First-principles data

crystal  space group  theory  remark  result
Rb3Tl3ZnCl8  R-3m  r²SCAN+rVV10  -  electric field gradient Vzz at Zn -0.123 ×10²¹ V/m²; quadrupole asymmetry parameter for zinc 0.00; magnitude of e²qQ/h at the Zn site 0.362 MHz; highest ν_NQR(Zn) 0.109 MHz
TlAg3HfS4  P-43m  r²SCAN+rVV10  -  energy above the ground-state hull 91 meV per atom; crystal binding energy relative to isolated atoms 4.08 eV/atom; density 5.77 g/cm³; formation energy E_f calculated with spin–orbit coupling (SOC) -0.635 eV/atom
Zr2FePd  P4/mmm  DFT (r2SCAN)  -  atomic volume 17.6 A^3/atom
Li2US3  C2/m  DFT (r2SCAN)  -  elastic tensor component C11 83.5 GPa; elastic tensor component C12 31.3 GPa; elastic tensor component C13 20.1 GPa; elastic tensor component C22 85.0 GPa; elastic tensor component C23 21.3 GPa; elastic tensor component C33 70.4 GPa
BaSr5Au6  Cmmm  DFT (r2SCAN)  -  5p orbital population per Ba atom (occupied states) 6.0; barycentre of the filled part of the Ba 5p band referenced to the Fermi energy -14.11 eV; 5d orbital population per Au atom (occupied states) 9.9; barycentre of the filled part of the Au 5d band referenced to the Fermi energy -4.62 eV
Sc3NiAu2  P4/mmm  DFT (r2SCAN)  metallic, and in good metals electrons carry most of the heat  ratio of bulk modulus to shear modulus 2.82; P-wave velocity VP 4.37 km s⁻¹; transverse wave speed cT 2.14 km s⁻¹; mean sound velocity vm 2.41 km s⁻¹; Debye temperature θD 273 K; lower limit of lattice thermal conductivity 0.70 W m⁻¹ K⁻¹
BaNiCuZn  R3m  DFT (r2SCAN)  -  ħω_p 3.82 eV; rms band velocity at the Fermi level 4.76 ×10⁵ m/s; resistivity–mean free path product (ρλ) 17.8 ×10⁻¹⁶ Ω m²; smallest principal plasma frequency 2.19 eV; ωp,max 4.42 eV; ρλ product along the best axis 14.1 ×10⁻¹⁶ Ω m²
Zr3Al3Si2  P-62m  DFT (r2SCAN)  -  4d orbital population per Zr atom (occupied states) 3.3; barycentre of the filled part of the Zr 4d band referenced to the Fermi energy -2.35 eV; 3p orbital population per Al atom (occupied states) 2.2; barycentre of the filled part of the Al 3p band referenced to the Fermi energy -3.49 eV; 3p orbital population per Si atom (occupied states) 3.0; barycentre of the filled part of the Si 3p band referenced to the Fermi energy -3.65 eV